First-principles data

Compound, Space group, Theory, VRH shear modulus G [GPa], Young's modulus (Voigt–Reuss–Hill average) [GPa], Stiffness matrix element C11 [GPa], Stiffness matrix element C12 [GPa], Stiffness matrix element C13 [GPa], Stiffness matrix element C33 [GPa]
NiW, P4/mmm, PET-OMat-S (machine-learned potential), 89.55, 239.1, 414.1, 144.6, 185.6, 323.1
Ga3NAs2, P3m1, PET-OMat-S (machine-learned potential), 35.57, 91.63, 113.2, 53.87, 38.70, 162.0
ilmenite-type KSbO3, -, CHGNet 0.3.0 (machine-learned potential), 27.45, 72.77, 128.8, 61.15, 43.43, 89.15
YGaN2, P3m1, PET-MAD-S 1.6 (machine-learned potential), 39.98, 108.7, 187.5, 90.32, 106.2, 179.2